First-principles data

r2SCAN predicts that the (311) surface of MoMn4C2 [C2/c] has a surface energy γ of 2.14 J/m².
PBEsol gives the (11-20) face of Hf₃O [R-3c, #167] a surface energy γ of 2.12 J/m².
r2SCAN predicts that the (100) face of Cs₅Bi₃Br₁₀F₄ [Fm-3m, #225] has a surface energy γ of 0.06 J/m².
PBEsol predicts that the (211) face of NiRh₄In₃ [Im-3m, #229] has a surface energy γ of 1.83 J/m².
r2SCAN gives the (101) face of keutschite (AgCu₂AsS₄) a surface energy γ of 0.37 J/m².
r2SCAN+rVV10 predicts that the (0001) surface of 1T-NbTe2 [P-3m1] has a surface energy γ of 0.20 J/m².
r2SCAN gives the (201) face of MnPdPt [Pm, #6] a surface energy γ of 1.88 J/m².
r2SCAN+rVV10 gives the (010) face of Na₃LiCd₂Bi₂O [Immm, #71] (remark: perhaps lowered by a distortion) a surface energy γ of 0.44 J/m².
r2SCAN gives the (11-1) face of BaLa₃Y₂ScHfO₁₂ [P1, #1] a surface energy γ of 1.28 J/m².
r2SCAN predicts that the (0001) face of FeIr₃ [P6₃/mmc, #194] has a surface energy γ of 2.33 J/m².
r2SCAN+rVV10 gives the (001) surface of Mg2(BO3)(OH) [Pna21] a surface energy γ of 1.11 J/m².
r2SCAN predicts that the (311) surface of K2MgPb [Cmcm] has a surface energy γ of 0.38 J/m².
r2SCAN predicts that the (210) face of ZrTi₃Mn₄Fe₄ [P-4m2, #115] has a surface energy γ of 2.32 J/m².
r2SCAN predicts that the (010) surface of CdZnS2 [Pmn21] has a surface energy γ of 0.51 J/m².
r2SCAN+U predicts that the (100) face of Mg₉V₁₆O₂₅ [C2/m, #12] has a surface energy γ of 1.25 J/m².
r2SCAN gives the (100) face of Ba₄Bi₂Te [I-42d, #122] a surface energy γ of 0.47 J/m².
r2SCAN gives the (111) surface of Mn2Be [I4/mcm] a surface energy γ of 2.33 J/m².
r2SCAN+rVV10 gives the (21-31) face of AgCu₃S₈ [R-3, #148] a surface energy γ of 0.60 J/m².
r2SCAN gives the (110) face of ScMnNi₄ [F-43m, #216] a surface energy γ of 2.15 J/m².
r2SCAN+rVV10 predicts that the (101) face of Zr₃NbFe₈ [P-4m2, #115] has a surface energy γ of 2.73 J/m².
r2SCAN gives the (101) face of CoNiIr₂ [I-4m2, #119] a surface energy γ of 2.60 J/m².
r2SCAN gives the (221) face of CsCl-type cesium iodide [Pm-3m, #221] a surface energy γ of 0.16 J/m².
r2SCAN+rVV10 gives the (331) surface of MgHg7Te8 [F-43m] a surface energy γ of 0.35 J/m².
r2SCAN gives the (211) face of Li₃La₃As₄ [I-43d, #220] a surface energy γ of 0.47 J/m².